isolated Ir adatom on strained Al(111) (in-plane ε$_{xx}$ = ε$_{yy}$ = −3%)
functional: transition-state theory on r2SCAN+rVV10
remark: not checked against measurements; the prefactor is assumed, and may be tenfold off
rate constant k$_{ex}$(25 °C) per path for exchange with a surface atom: 20000 s⁻¹
rate constant k$_{ex}$(100 °C) per path for exchange with a surface atom: 1.3e+06 s⁻¹
rate constant k$_{ex}$(250 °C) per path for exchange with a surface atom: 1.6e+08 s⁻¹
rate constant k$_{ex}$(400 °C) per path for exchange with a surface atom: 2.4e+09 s⁻¹